Pb2PoTe (Fd-3m)
functional: r²SCAN+rVV10
G-modulus: 26 GPa
Young modulus: 66 GPa

GeMo4Se8 (F-43m)
functional: r²SCAN+rVV10
G-modulus: 51 GPa
Young modulus: 128 GPa

scandium iridium telluride (ScIrTe) (Pnma)
functional: r²SCAN+rVV10
G-modulus: 38 GPa
Young modulus: 104 GPa

radium copper oxide (Ra2CuO3) (Cmcm)
functional: r²SCAN+U
G-modulus: 35 GPa
Young modulus: 92 GPa

strontium lanthanum carbide (SrLaC4) (I41/amd)
functional: DFT-r2SCAN
G-modulus: 35 GPa
Young modulus: 90 GPa

SiAs3 (R-3m)
functional: DFT-r2SCAN
G-modulus: 16 GPa
Young modulus: 38 GPa

BaSnP2S6 (P21)
functional: DFT-r2SCAN
G-modulus: 13 GPa
Young modulus: 32 GPa

dysprosium aluminum boride (DyAlB4) (P6/mmm)
functional: DFT-r2SCAN
G-modulus: 105 GPa
Young modulus: 265 GPa

RbHg3Cd3GeAs3S12 (R3)
functional: DFT-r2SCAN
G-modulus: 12 GPa
Young modulus: 30 GPa

silver bismuth telluride (AgBi5Te2) (R3m)
functional: r²SCAN+rVV10
G-modulus: 12 GPa
Young modulus: 33 GPa

hafnium titanium molybdenum carbide (HfTiMoC3) (R-3m)
functional: DFT-r2SCAN
G-modulus: 178 GPa
Young modulus: 442 GPa

Ag2HgGeTe3S (Cm)
functional: r²SCAN+rVV10
G-modulus: 12 GPa
Young modulus: 32 GPa

Li4Cu2Te3 (P-3m1)
functional: r²SCAN+D4
G-modulus: 23 GPa
Young modulus: 58 GPa

iridium platinum silver arsenide (IrPt3Ag4As) (Amm2)
functional: r²SCAN+rVV10
G-modulus: 46 GPa
Young modulus: 127 GPa

sodium cadmium phosphide (Na4CdP2) (Cc)
functional: r²SCAN+rVV10
G-modulus: 24 GPa
Young modulus: 60 GPa

magnesium gallium nitride (Mg3GaN) (Pm-3m)
functional: DFT-PBEsol
G-modulus: 55 GPa
Young modulus: 133 GPa

SnSb2Te (R3m)
functional: r²SCAN+rVV10
G-modulus: 23 GPa
Young modulus: 56 GPa

Sb2SeS2 (R3m)
functional: r²SCAN+rVV10
G-modulus: 22 GPa
Young modulus: 56 GPa

ordered NaInBiSb2.5As0.5 (Pm)
functional: DFT-r2SCAN
G-modulus: 14 GPa
Young modulus: 34 GPa

GeSb2Te (R3m)
functional: r²SCAN+rVV10
G-modulus: 21 GPa
Young modulus: 50 GPa

aluminum vanadium sulfide (Al2VS4) (R-3m)
functional: r²SCAN+rVV10
G-modulus: 23 GPa
Young modulus: 58 GPa

Ta4Ga2C (Fd-3m)
functional: DFT-r2SCAN
G-modulus: 124 GPa
Young modulus: 315 GPa

lithium yttrium boride (LiYB4) (Cmmm)
functional: DFT-r2SCAN
G-modulus: 111 GPa
Young modulus: 267 GPa

cobalt arsenide (Co2As) (Amm2)
functional: DFT-r2SCAN
G-modulus: 71 GPa
Young modulus: 187 GPa